Crystal  Space group  System  Method  Frequency below which heat is carried (50%) [cm-1]  Frequency below which heat is carried (90%) [cm-1]
Zn2HfO4  C2/m  at 600 K  r2SCAN meta-GGA  55  192